- double perovskite MoFeSr2O6 (I4/m), Mo-site Nb, 1 in 4: r2SCAN+rVV10 (remark: doubtful: it includes the strain energy of another functional's geometry) substitutional energy -2.7 eV